DFT results

According to HSE06, Al_Hf–Al_Hf in o-HfO2 (Pca2_1) (charge -1, spin 1/2, about C1 symmetry, nucleus: O with 1 Al at 1.86 Å and 1 Hf at 2.20 Å, with the most spin) (remark: this charge is never the stable one; the electron may be partly the host's own) has a ¹⁷O HFC principal value A_ii (lowest in magnitude) of 64.8 MHz, an oxygen-17 hyperfine interaction tensor eigenvalue with the middle absolute value of 65.4 MHz, a ¹⁷O principal hyperfine coupling constant (largest in magnitude) of -275 MHz and a core correction A_1c to the ¹⁷O Fermi-contact hyperfine coupling of 97.2 MHz.